Simulation summary

- tetragonal KFeCl2F in P4/mmm, no. 123: HSE06 hybrid DFT calculated min. direct gap 4.26 eV